Simulation summary

crystal & system & functional & remark & result \\
\hline
amorphous SiO2 with 4.1 OH per nm² & reaction [C2H2N3]* + Ru(tmm)(CO)3 → [C2H2N3]Ru(tmm)(CO)2* + CO (Ru(tmm)(CO)3 = tricarbonyl(trimethylenemethane)ruthenium) at a full inhibitor layer of 1,2,4-triazole (bound by triazole + OH* → C2H2N3* + H2O; 3.4 per nm²), less one molecule per cell,, 1.45 nm² cell, gas at 10 Pa & transition-state theory on rev-vdW-DF2//r2SCAN+rVV10 & not checked against measurements; from a constrained structure, not a true saddle; one patch of a glass that a learned potential made; the slab has a lower form; with estimated vibrations & Arrhenius activation energy of the surface reaction starting from the adsorbed state at 250 °C 1.90 eV; base-10 logarithm of the unimolecular rate constant from the adsorbed state in s⁻¹ at 250 °C -5.5; log10 k$_r$ (reverse reaction, k$_r$ in s⁻¹) at 250 °C 4.7; log10 of the reaction probability per surface collision at 250 °C -18.3 \\
bare Ru(0001) & reaction Hf(NMe2)4 → C8H23HfN4* + H* (by C-H scission; Hf(NMe2)4 = tetrakis(dimethylamido)hafnium) at a full inhibitor layer of hexanethiol (bound by HexSH → C6H13S* + ½ H2; 5.7 per nm²), 1.57 nm² cell, gas at 10 Pa & transition-state theory on optB88-vdW//r2SCAN+rVV10 & not checked against measurements; from a constrained structure, not a true saddle; with estimated vibrations & Arrhenius activation energy of the surface reaction starting from the adsorbed state at 250 °C 7.55 eV; base-10 logarithm of the unimolecular rate constant from the adsorbed state in s⁻¹ at 250 °C -64.1; log10 of the reaction probability per surface collision at 250 °C -77.8 \\
amorphous HfO$_2$ surface with an OH density of 6.7 nm⁻² & reaction O-H* + HfCp(NMe2)3 → O-Hf(C5H5)(NMe2)2* + HNMe2 (HfCp(NMe2)3 = (cyclopentadienyl)tris(dimethylamido)hafnium) at a full inhibitor layer of (dimethylamino)trimethylsilane (bound by SiMe3(NMe2) + H* → SiC3H9* + C2H7N; 2.5 per nm²), less one molecule per cell,, lateral cell area 1.19 nm², under 10 Pa of gas & transition-state theory on rev-vdW-DF2//r2SCAN+rVV10 & not checked against measurements; one patch of a glass that a learned potential made; with estimated vibrations & Arrhenius activation energy of the surface reaction starting from the adsorbed state at 250 °C 0.64 eV; base-10 logarithm of the unimolecular rate constant from the adsorbed state in s⁻¹ at 250 °C 4.1; log10 of the reaction probability per surface collision at 250 °C -10.8 \\
Cu (111), bare & reaction C2H5S* + H2 → EtSH + H* at a full inhibitor layer of ethanethiol (bound by EtSH → C2H5S* + ½ H2; 6.1 per nm²), lateral cell area 1.48 nm², under 10 Pa of gas & transition-state theory on r2SCAN+rVV10 & this method missed its lab check on layers' densities and losses; a higher saddle may lie on the way & Arrhenius activation energy of the surface reaction starting from the adsorbed state at 250 °C 0.91 eV; log10(A / s⁻¹) for the reaction from the adsorbed state at 250 °C 8.9; base-10 logarithm of the unimolecular rate constant from the adsorbed state in s⁻¹ at 250 °C 0.1; log10 k$_r$ (reverse reaction, k$_r$ in s⁻¹) at 250 °C 9.3; log10 of the reaction probability per surface collision at 250 °C -11.4 \\